DFT results

Task: estimate the PET-MAD-S 1.6 (machine-learned potential) result for Be2 Hf1 [P6/mmm] ([11-20] axis strained uniaxially by +0.75%).
Answer: lowest optical-branch frequency at the BZ center (negative for an imaginary mode) 381.6 cm-1

Task: estimate the DFT (PBEsol) result for Al3 Cd1 La4 [C2/m].
Answer: lowest optical-branch frequency at the BZ center (negative for an imaginary mode) 55.45 cm-1